Calculated properties

With PET-OMAD-S (machine-learned potential), we obtain for TiRh2 (Cmmm, #65) a lowest optical phonon at the zone centre (negative if imaginary) of 107.0 cm⁻¹.